First-principles data

orthorhombic gallium bismuthide (GaBi) (Pbcm, No. 57) by r²SCAN+rVV10 (remark: with spin-orbit coupling) => formation energy with respect to competing phases 40 meV atom⁻¹